Formula	Space group	Functional	Result
YZrGe	I4/mmm	MACE-MPA-0 (machine-learned potential)	elastic constant C44 47.87 GPa; Poisson's ratio (Hill average) 0.244
SrCaZn₂Cl₈	I4̄	WC	calculated band gap 4.35 eV